Calculated properties

- WO3 (amorphous), reaction W-O + HCl → W-Cl + H-O of one molecule with one W-O bond, in the pre-reactive complex for attack at W in 6-fold O coordination, at a typical 1.93 Å bond to a leaving O that links 2 W at an angle of 109°: r2SCAN+rVV10 (remark: a learned potential made the glass; its cells are open ones, with large voids) d(W–O) between the attacked and leaving atoms 1.93 Å, distance from the molecule-derived Cl to the attacked W site 4.34 Å, Cl–H distance (Cl from the molecule, H the transferred atom) 1.29 Å, distance between the leaving-group oxygen and the transferring hydrogen 3.01 Å